Computed values

(SOCl2)(PO2Cl3) [P1] (element: Cl) was studied in r2SCAN+D4, where its Cl EFG Vzz equals 67.37 10²¹ V/m², its EFG asymmetry parameter η at Cl equals 0.01, its ³⁵Cl nuclear quadrupole coupling constant equals 133.08 MHz and its pure quadrupole resonance frequency of ³⁵Cl equals 66.54 MHz.